Simulation summary

compound	space group	theory	ΔH$_{f}$ [eV per atom]
BeSiO3	Pbcm	r2SCAN	-2.99